r2SCAN meta-GGA predicts that tetragonal MgCdZn2O4 (100) (I-4m2) (8.8 Å film) has a CBM depth below vacuum of 3.52 eV.

DFT (PBEsol) gives the (11-20) surface of NaICl2 (P63/mmc) (10.9 Å film) a CBM depth below vacuum of 4.26 eV.

DFT (PBEsol) predicts that trigonal BaCa2Br6 (11-20) (P-31m) (11.0 Å film) has a CBM depth below vacuum of 2.57 eV.

HISS predicts that orthorhombic lithium zinc germanate (110) (Pmn2_1) (8.2 Å film) has a CBM depth below vacuum of 1.97 eV.

HSE06 hybrid DFT gives the (010) surface of YAlO3 (Pmc21) (11.3 Å film) a CBM depth below vacuum of 1.86 eV.

TASK predicts that an atomically thin sheet of rhombohedral ThOI2 (R3m) (4 layers) has a CBM depth below vacuum of 3.60 eV.

DFT (PBEsol) predicts that cubic K2MnH6 (110) (Fm-3m) (5.7 Å film) has a CBM depth below vacuum of 3.15 eV.

HSE12s gives monoclinic RbNaCdO2 (001) (C2/c) (4.8 Å film) a CBM depth below vacuum of 1.23 eV.